DFT results

VRu2Ga (space group P42/mmc) was studied in r²SCAN, where its energy relative to the Fm-3m order equals 72.11 meV/atom.
Within r²SCAN, TiNiCo6 (space group P4/mmm) (P4/mmm ordering, 33% unlike pairs) (remark: doubtful: it includes the strain energy of another functional's geometry) is found to have an energy relative to the Fm-3m order of -41.05 meV/atom.
MgZrF6 (space group P4/mmm) (P4/mmm ordering, 67% unlike pairs) was studied in r²SCAN+SOC (remark: doubtful: it includes the strain energy of another functional's geometry), where its energy relative to the Fm-3m order equals 87.72 meV/atom.
AgSbH6 (space group P4/mmm) (P4/mmm order with 33% unlike pairs) was studied in MS2 (remark: doubtful: it includes the strain energy of another functional's geometry), where its energy relative to the Fm-3m order equals 86.40 meV/atom.
HfFe2Al (space group P4/mmm) (P4/mmm ordering, 33% unlike pairs) was studied in TM (remark: doubtful: it includes the strain energy of another functional's geometry), where its energy relative to the Fm-3m order equals 71.46 meV/atom.
HfNbF6 (space group P4/mmm) (P4/mmm ordering, 67% unlike pairs) was studied in LDA (remark: doubtful: it includes the strain energy of another functional's geometry), where its energy relative to the Fm-3m order equals -5.954 meV/atom.
Within HSE06, GdAg2In (space group Pm-3m) (remark: doubtful: it includes the strain energy of another functional's geometry) is found to have an energy relative to the Fm-3m order of 172.1 meV/atom.
Ba2TiSnO6 (space group P4/mmm) (P4/mmm ordering, 33% unlike pairs) was studied in vdW-DF2 (remark: doubtful: it includes the strain energy of another functional's geometry), where its energy relative to the Fm-3m order equals 15.72 meV/atom.
Pd2AuTl (space group P4/mmm) was studied in GGA-PBEsol (remark: doubtful), where its energy relative to the Fm-3m order equals 33.79 meV/atom.
Cs2LuInI6 (space group P4/mmm) (P4/mmm order with 67% unlike pairs) was studied in HSE06 (remark: doubtful: it includes the strain energy of another functional's geometry), where its energy relative to the Fm-3m order equals 81.96 meV/atom.